Computed values

r2SCAN with HSE06 band edges predicts that the F_O defect in pre-perovskite O₃PbTi (I4/m, #87) (Wyckoff site 8h, x = 0.26, y = 0.55, z = 0) (remark: further charges may be stable) has a number of singly occupied orbitals in the +1 charge state of 0.00 and a number of singly occupied orbitals in the 0 charge state of 1.

r2SCAN+rVV10 with HSE06 band edges gives the Te_Ga defect in chalcopyrite AgGaTe₂ a number of singly occupied orbitals in the +1 charge state of 0.00, a number of singly occupied orbitals in the 0 charge state of 1 and a number of singly occupied orbitals in the -1 charge state of 0.00.

r2SCAN with HSE06 band edges predicts that the W_Ca defect in Ba₂CaO₆W (I4/m, #87) (remark: further charges may be stable) has a number of singly occupied orbitals in the +4 charge state of 0.00 and a number of singly occupied orbitals in the +3 charge state of 1.

r2SCAN with HSE06 band edges gives the N_S defect in Cu₂MgS₄Si (I4̄2m, #121) (remark: further charges may be stable) a number of singly occupied orbitals in the 0 charge state of 1 and a number of singly occupied orbitals in the -1 charge state of 0.00.